Compound  Symmetry  System  Method  Remark  Result
Ir4 Mg1 Sc5(110) slab  P4/mmm  4.4-Å-thick slab  r2SCAN  doubtful  near-Fermi-level density of states (DOS, window half-width ≈ 0.2 eV) 0.657 states/eV per atom
Al1 Ca2 Rh1  R3m  -  MVS  -  near-Fermi-level density of states (DOS, window half-width ≈ 0.2 eV) 0.612 states/eV per atom
Au4 Ca1 Pd2(101) slab  I4/mmm  4.2-Å-thick slab  r2SCAN  doubtful  near-Fermi-level density of states (DOS, window half-width ≈ 0.2 eV) 0.390 states/eV per atom
Co5 Fe2 Si1(100) slab  Pbam  7.2-Å-thick slab  PBEsol  -  near-Fermi-level density of states (DOS, window half-width ≈ 0.2 eV) 0.944 states/eV per atom; spin polarisation of the electronic states near the Fermi level -39.31 %; largest local spin magnetic moment μ$_{spin}$ 2.943 μB
Co6 Hf1 Zn5(010) slab  Cmmm  12.2-Å-thick slab  PBEsol  -  near-Fermi-level density of states (DOS, window half-width ≈ 0.2 eV) 1.319 states/eV per atom
uranium antimonide (USb)  Pm$\bar{3}$m  (110) surface, 15.6-Å-thick slab  rVV10  -  near-Fermi-level density of states (DOS, window half-width ≈ 0.2 eV) 1.589 states/eV per atom; spin polarisation of the electronic states near the Fermi level 83.10 %; largest local spin magnetic moment μ$_{spin}$ 2.626 μB
Bi1 In1 Sn1(11$\bar{2}$0) slab  P3m1  5.1-Å-thick slab  r2SCAN  -  near-Fermi-level density of states (DOS, window half-width ≈ 0.2 eV) 0.201 states/eV per atom
Cd1 F4 Ni1  -  film with its surfaces parallel to the (010) planes, thickness ≈ 10 Å, indexed as {110} in the underlying tetragonal cell, Br substituted for the outermost F  PBEsol  -  near-Fermi-level density of states (DOS, window half-width ≈ 0.2 eV) 0.136 states/eV per atom; spin polarisation of the electronic states near the Fermi level -39.50 %; largest local spin magnetic moment μ$_{spin}$ 1.650 μB
Bi3 Ca2(110) slab  C2/m  12.0-Å-thick slab  SCAN+rVV10  -  near-Fermi-level density of states (DOS, window half-width ≈ 0.2 eV) 0.499 states/eV per atom
Nb1 Pd2  I4/mmm  -  PBEsol  -  near-Fermi-level density of states (DOS, window half-width ≈ 0.2 eV) 0.717 states/eV per atom; mean Fermi velocity ⟨v$_{F}$⟩ 3.253 10⁵ m/s
Au2 Ho1  I4/mmm  -  PBEsol  doubtful  near-Fermi-level density of states (DOS, window half-width ≈ 0.2 eV) 1.454 states/eV per atom; mean Fermi velocity ⟨v$_{F}$⟩ 1.900 10⁵ m/s; spin polarisation of the electronic states near the Fermi level -78.16 %
Pt2 Si1 Y1(100) slab  Pnma  7.3-Å-thick slab  PBEsol  -  near-Fermi-level density of states (DOS, window half-width ≈ 0.2 eV) 0.729 states/eV per atom
Mo1 Ta1 Te4  Pmn2$_{1}$  nanosheet, 1L  LDA  -  near-Fermi-level density of states (DOS, window half-width ≈ 0.2 eV) 0.348 states/eV per atom
RuNi8  I4/mmm  (101) surface, 12.7 Å film  HSEsol  doubtful: the cells may be in different spin or electronic states, so their differences needn't come from the stated change  near-Fermi-level density of states (DOS, window half-width ≈ 0.2 eV) 0.276 states/eV per atom; spin polarisation of the electronic states near the Fermi level -9.89 %
Fe1 Ga1 Ir1 Ti1(110) slab  F$\bar{4}$3m  4.2-Å-thick slab  vdW-DF2  -  near-Fermi-level density of states (DOS, window half-width ≈ 0.2 eV) 0.985 states/eV per atom; spin polarisation of the electronic states near the Fermi level -47.48 %; largest local spin magnetic moment μ$_{spin}$ 1.622 μB
Co2 Sn1 Zr2(100) slab  P4/mbm  3.5-Å-thick slab  PBEsol  -  near-Fermi-level density of states (DOS, window half-width ≈ 0.2 eV) 1.028 states/eV per atom
In3 Pd2 Sr2  C2/m  -  rMS-RPBEl  -  near-Fermi-level density of states (DOS, window half-width ≈ 0.2 eV) 0.466 states/eV per atom
MgAgCu2  I4/mmm  -  PBEsol  -  near-Fermi-level density of states (DOS, window half-width ≈ 0.2 eV) 0.298 states/eV per atom; mean Fermi velocity ⟨v$_{F}$⟩ 11.30 10⁵ m/s; Voigt–Reuss–Hill shear modulus 41.49 GPa; Young's modulus (Voigt–Reuss–Hill average) 110.2 GPa; elastic tensor component C$_{11}$ 134.8 GPa; elastic tensor component C$_{12}$ 86.16 GPa
Hf1 Mg1 Sc2(10$\bar{1}$0) slab  R$\bar{3}$m  4.6-Å-thick slab  PBEsol  -  near-Fermi-level density of states (DOS, window half-width ≈ 0.2 eV) 1.777 states/eV per atom
Tb2Fe2CSi2  C2/m  -  HSE06  -  near-Fermi-level density of states (DOS, window half-width ≈ 0.2 eV) 0.266 states/eV per atom; spin polarisation of the electronic states near the Fermi level 7.15 %; largest local spin magnetic moment μ$_{spin}$ 6.016 μB
Co1 Ti2(100) slab  I4/mcm  8.7-Å-thick slab  r2SCAN+rVV10  -  near-Fermi-level density of states (DOS, window half-width ≈ 0.2 eV) 1.054 states/eV per atom
Ru2CoNiGe4  Cm  (010) surface, 9.3 Å film  PBEsol  -  near-Fermi-level density of states (DOS, window half-width ≈ 0.2 eV) 0.590 states/eV per atom
Ag2 Al7(11$\bar{2}$0) slab  P$\bar{3}$1m  7.6-Å-thick slab  optB88-vdW  -  near-Fermi-level density of states (DOS, window half-width ≈ 0.2 eV) 0.381 states/eV per atom
Y2Al  Pnma  (001) surface, 4.7 Å film  r2SCAN  doubtful: the average over energy may be far from the value at the Fermi level itself, and can even change the other way  near-Fermi-level density of states (DOS, window half-width ≈ 0.2 eV) 0.914 states/eV per atom
ordered Sr$_{0.5}$Ca$_{1.5}$Zn  P4/mmm  -  PBEsol  -  near-Fermi-level density of states (DOS, window half-width ≈ 0.2 eV) 0.817 states/eV per atom; Voigt–Reuss–Hill shear modulus 17.15 GPa; Young's modulus (Voigt–Reuss–Hill average) 41.71 GPa; elastic tensor component C$_{11}$ 52.64 GPa; elastic tensor component C$_{12}$ 8.17 GPa; elastic tensor component C$_{13}$ 13.85 GPa
Al6 Co5 Cu1(010) slab  Cmmm  18.2-Å-thick slab  PBEsol  -  near-Fermi-level density of states (DOS, window half-width ≈ 0.2 eV) 0.572 states/eV per atom; spin polarisation of the electronic states near the Fermi level 1.26 %; largest local spin magnetic moment μ$_{spin}$ 0.041 μB
Ir1 Rh4  R$\bar{3}$m  -  HSE06  -  near-Fermi-level density of states (DOS, window half-width ≈ 0.2 eV) 0.899 states/eV per atom
Se6 Ta1 Ti1 Zr1  R3  nanosheet, 1L  HSE06+D3(BJ)  doubtful  near-Fermi-level density of states (DOS, window half-width ≈ 0.2 eV) 0.365 states/eV per atom
Au3In4Sn2  I-4m2  (100) surface, 7.0 Å film  HSE06  doubtful  near-Fermi-level density of states (DOS, window half-width ≈ 0.2 eV) 0.427 states/eV per atom
B1 N1 Zr2  Cmcm  -  HSE06  -  near-Fermi-level density of states (DOS, window half-width ≈ 0.2 eV) 0.246 states/eV per atom
Ca1 F6 In1  -  film with its surfaces parallel to the (001) planes, thickness ≈ 13 Å, Br substituted for the outermost F  PBEsol  -  near-Fermi-level density of states (DOS, window half-width ≈ 0.2 eV) 1.954 states/eV per atom
Ni1 Ru1 Si1(001) slab  Pnma  10.4-Å-thick slab  PBEsol  -  near-Fermi-level density of states (DOS, window half-width ≈ 0.2 eV) 0.969 states/eV per atom